[a mean-field microkinetic model on r²SCAN+rVV10//rev-vdW-DF2 (worse than guessing on published processes)] MoSi2 thermal ALD using Mo(CO)6 as the first precursor and SiH3N(CH3)2 as the second, on the Mo/Si-terminated tetragonal MoSi2(110) substrate, doses: 10 Pa for 2 s then 100 Pa for 10 s, with 5 s purges (remark: this model missed its lab check; growth from the precursor alone may be false; the model has no sink for the precursor's carbon, so any that stays limits growth; saturation is unsure, as dense layers rebuild the surface; no growth of MoSi2, with solid C favoured; that may be false, as this functional puts deposition too far uphill; the precursor alone deposits more if its residues can form a compound): net Mo growth per cycle (400 °C) = 0.00 atoms/nm², net Si growth per cycle (400 °C) = 0.00 atoms/nm²
[HISS] extra H atom at an interstitial site near the amorphous HfO2/amorphous Al2O3 interface, 2.7 Å into the amorphous HfO2 from interface 1, bonded to 1 O at charge +1, bonded to 2 Hf at charge -1, Fermi level at the VBM of amorphous HfO2, against H2 molecules (remark: one site in one model; the H stays a proton, with its electrons on the stack's own atoms; not checked against measurements): formation energy (charge 0) = 1.93 eV